Calculated properties

- aqueous-phase addition reaction [WO4]²⁻ + C2H6O2 → [WO3(C2H4O2)(H2O)]²⁻, ligand, in any protonation state: ethylene glycol: ωB97M-V/SMD//B3LYP-D4 with 12 explicit outer waters (remark: not checked against measurements, and ωB97M-V/SMD's mean absolute error on binding constants is 2.5 log units) common logarithm of the reaction equilibrium constant at 25 °C -1.2, standard Gibbs energy of reaction (ΔrG°) at 25 °C 6.6 kJ/mol
- reaction [Hf(OH)4(H2O)2] + C3H7NO3 ⇌ [Hf(C3H6NO3)(OH)3(H2O)] + 2 H2O in aqueous solution, ligand, in any protonation state: L-serinate: LC-ωPBE-D3(BJ)/SMD//B3LYP-D4 with no outer waters (remark: not checked against measurements, and ωB97M-V/SMD's mean absolute error on binding constants is 9.3 log units) common logarithm of the reaction equilibrium constant at 25 °C 4.4
- [Hf(OH)4(H2O)2](aq) + C4H7NO4(aq) = [Hf(C4H6NO4)(OH)3(H2O)2](aq) + H2O, ligand, in any protonation state: L-aspartate: PBE0-D3(BJ)/SMD//B3LYP-D4 with no outer waters (remark: not checked against measurements, and ωB97M-V/SMD's mean absolute error on binding constants is 9.3 log units) common logarithm of the reaction equilibrium constant at 25 °C 7.9
- reaction [Ru(OH)4(H2O)2] + C2H2O4 ⇌ [RuO(C2O4)(H2O)3] + 2 H2O in aqueous solution, ligand, in any protonation state: oxalate: ωB97M-V/SMD//B3LYP-D4 with 12 explicit outer waters (remark: not checked against measurements, and ωB97M-V/SMD's mean absolute error on binding constants is 2.5 log units) common logarithm of the reaction equilibrium constant at 25 °C 8.3, standard Gibbs energy of reaction (ΔrG°) at 25 °C -47.2 kJ/mol